DFT results

Ra2BiTaO6 [R-3]
functional: HSE06
volume: 16.2 Å^3/atom

hexagonal La3OsIr2Ga3 [P-62m, no. 189]
functional: r2SCAN
volume: 21.0 Å^3/atom